First-principles data

r²SCAN run on InPt2Sc3(110) [No. 123], 9.3-Å-thick slab finished: mean density of states in a window of roughly ±0.2 eV centred on E_F = 0.589 states/eV per atom
HSE run on PdAu2Sn2Sb2 [C2/m], (110) surface, 7.9 Å film finished: mean density of states in a window of roughly ±0.2 eV centred on E_F = 0.261 states/eV per atom
HSE run on Cu2CaBaSi2 [No. 164] finished: mean density of states in a window of roughly ±0.2 eV centred on E_F = 0.512 states/eV per atom
HISS run on NiPt2Fe3 [No. 123] finished: mean density of states in a window of roughly ±0.2 eV centred on E_F = 0.266 states/eV per atom, degree of spin polarisation around E_F = -21.89 %, largest local spin magnetic moment μ_spin = 3.443 Bohr magnetons
r²SCAN run on Al4Mo(100) [No. 87], 13.1-Å-thick slab finished: mean density of states in a window of roughly ±0.2 eV centred on E_F = 0.438 states/eV per atom
GGA-PBEsol run on CoNb5(100) [No. 65], 9.1-Å-thick slab finished: mean density of states in a window of roughly ±0.2 eV centred on E_F = 1.205 states/eV per atom
GGA-PBEsol run on NiZrP2 [P4/nmm] finished: mean density of states in a window of roughly ±0.2 eV centred on E_F = 0.453 states/eV per atom
LDA run on Bi3Ni(010) [No. 62], 6.1-Å-thick slab (remark: doubtful) finished: mean density of states in a window of roughly ±0.2 eV centred on E_F = 0.475 states/eV per atom
r2SCAN+SOC run on ScY2Ge2 [No. 127] finished: mean density of states in a window of roughly ±0.2 eV centred on E_F = 0.750 states/eV per atom
HSE run on Ga4Sc2La(001) [No. 71], 8.8-Å-thick slab finished: mean density of states in a window of roughly ±0.2 eV centred on E_F = 0.354 states/eV per atom
HISS run on Zn6Ag3Au2, film, in (001) orientation,, ~10 Å thick, indexed on the ordered crystal's axes, outermost Au replaced by Hg (remark: doubtful) finished: mean density of states in a window of roughly ±0.2 eV centred on E_F = 0.279 states/eV per atom
LDA run on Ag6Pt7(10-11) [No. 166], 13.5-Å-thick slab finished: mean density of states in a window of roughly ±0.2 eV centred on E_F = 0.599 states/eV per atom
MS-B86bl run on TaNiSi [R-3m], (11-20) surface, 7.7 Å film finished: mean density of states in a window of roughly ±0.2 eV centred on E_F = 0.734 states/eV per atom
r2SCAN+SOC run on PtNbGe(010) [No. 62], 3.9-Å-thick slab finished: mean density of states in a window of roughly ±0.2 eV centred on E_F = 0.574 states/eV per atom
r²SCAN run on Ca3AgGa3Sn2 [P-62m], (10-10) surface, 6.3 Å film (remark: doubtful) finished: mean density of states in a window of roughly ±0.2 eV centred on E_F = 0.682 states/eV per atom
HSE run on TcV [No. 221] finished: mean density of states in a window of roughly ±0.2 eV centred on E_F = 0.241 states/eV per atom, mean Fermi speed = 7.145 10⁵ m/s
GGA-PBEsol run on Ag2RhSr4, film, in (110) orientation,, ~13 Å thick, indexed on the ordered crystal's axes finished: mean density of states in a window of roughly ±0.2 eV centred on E_F = 0.677 states/eV per atom
HSE run on Hf5MnRh4 [P4/mmm], (101) surface, 9.4 Å film (remark: doubtful) finished: mean density of states in a window of roughly ±0.2 eV centred on E_F = 0.570 states/eV per atom
GGA-PBEsol run on Pd8Cr(100) [No. 139], 16.4-Å-thick slab (remark: not the ground state) finished: mean density of states in a window of roughly ±0.2 eV centred on E_F = 1.697 states/eV per atom, degree of spin polarisation around E_F = 36.51 %, largest local spin magnetic moment μ_spin = 2.744 Bohr magnetons
GGA-PBEsol run on AlIn2PAs2(10-10) [No. 164], 6.7-Å-thick slab finished: mean density of states in a window of roughly ±0.2 eV centred on E_F = 0.244 states/eV per atom
GGA-PBEsol run on AgY2Mg, film, in (110) orientation,, approx. thickness 10 Å, Cu instead of the outermost Ag finished: mean density of states in a window of roughly ±0.2 eV centred on E_F = 1.086 states/eV per atom
LDA run on ZnPdSr2(11-20) [No. 160], 4.4-Å-thick slab finished: mean density of states in a window of roughly ±0.2 eV centred on E_F = 0.364 states/eV per atom
HSE run on AgMgBa, film, in (001) orientation,, ~9 Å thick, indexed on the ordered crystal's axes finished: mean density of states in a window of roughly ±0.2 eV centred on E_F = 0.624 states/eV per atom
AM05 run on Al3Pt(100) [No. 62], 13.7-Å-thick slab finished: mean density of states in a window of roughly ±0.2 eV centred on E_F = 0.352 states/eV per atom
MS-PBEl run on AgPd5Ca6, film, in (010) orientation,, around 15 Å thick, {110} surface in the parent cubic setting, substitutional Sr on the outermost Ca sites finished: mean density of states in a window of roughly ±0.2 eV centred on E_F = 0.310 states/eV per atom
HSE run on Sn2AgLa8(100) [No. 12], 9.4-Å-thick slab finished: mean density of states in a window of roughly ±0.2 eV centred on E_F = 0.584 states/eV per atom
LDA run on WZrSi, film, in (001) orientation,, ~8 Å thick, indexed on the ordered crystal's axes, outermost Zr replaced by Ta finished: mean density of states in a window of roughly ±0.2 eV centred on E_F = 0.644 states/eV per atom
r²SCAN run on TcCs2Br6 [No. 225] finished: mean density of states in a window of roughly ±0.2 eV centred on E_F = 1.525 states/eV per atom
r2SCAN+SOC run on RhPt [P4/nmm] finished: mean density of states in a window of roughly ±0.2 eV centred on E_F = 1.438 states/eV per atom, mean Fermi speed = 3.448 10⁵ m/s
vdW-DF3-opt1 run on CaIn2Ir4Ge4 [I-42m], (100) surface, 10.3 Å film finished: mean density of states in a window of roughly ±0.2 eV centred on E_F = 0.473 states/eV per atom
SCAN+rVV10 run on AlCo2Ge2, film, in (0001) orientation,, ~9 Å thick, indexed on the ordered crystal's axes, outermost Ge replaced by Ga finished: mean density of states in a window of roughly ±0.2 eV centred on E_F = 0.725 states/eV per atom
r2SCAN+D3(BJ)-ATM run on ZnAl3 [P4/mmm] finished: mean density of states in a window of roughly ±0.2 eV centred on E_F = 0.367 states/eV per atom